Calculated properties

CdBiAsO5 (P-1) was studied in PBEsol, where its volume equals 14.5 Å^3/atom.

Within SevenNet-0 (machine-learned potential), Cu4GeMg2S6Se2Si (Cm) is found to have a volume of 20.1 Å^3/atom.

MnPb2Zr6 (P-62m) was studied in r2SCAN, where its volume equals 22.1 Å^3/atom.

Within SevenNet-0 (machine-learned potential), AuBa2ClO2 (R-3m) is found to have a volume of 26.9 Å^3/atom.

Zn2Si2PSb3 (C2) was studied in PBEsol+D3(BJ), where its volume equals 24.4 Å^3/atom.

Within PET-OMAD-S (machine-learned potential), CaPd2GeSi (I4mm) is found to have a volume of 17.6 Å^3/atom.

Rb2Li2Zn2TeS3 (C2) was studied in HSE06, where its volume equals 24.3 Å^3/atom.

Within r2SCAN, Cs2NiPo2 (Immm) is found to have a volume of 40.1 Å^3/atom.

Ga2Ni5Si (I4/mmm) was studied in PBEsol, where its volume equals 11.1 Å^3/atom.

CuInSn (P4_2/mmc) was studied in PBEsol, where its volume equals 21.0 Å^3/atom.

Within PBEsol, Cu3SbTe3S (Cm) is found to have a volume of 24.9 Å^3/atom.

Within r2SCAN, BaCa2SrTe8 (P422) is found to have a volume of 34.5 Å^3/atom.

F5K2MoO (I4mm) was studied in PET-OMat-S (machine-learned potential), where its volume equals 18.2 Å^3/atom.

AlAuSc (P-62c) was studied in HSE06, where its volume equals 18.5 Å^3/atom.

Within r2SCAN+SOC, Sc2AsSb (C2/m) is found to have a volume of 22.8 Å^3/atom.

Within rVV10, Hf4Se8Te2Zr (Cm) is found to have a volume of 27.0 Å^3/atom.